{"compound": "interstitial H in amorphous In-W-O with an In/W atomic ratio of 14/1", "system": "mean of the values at the individual sites", "method": "HSE06 (relaxed in HSE06)", "remark": "a learned potential made the glass; not checked against measurements; some of its traps are shallow in r2SCAN, and may ionise in a larger cell", "energy as a hydroxyl beside two trapped electrons less that as a hydride (charge -1) [eV]": -0.65}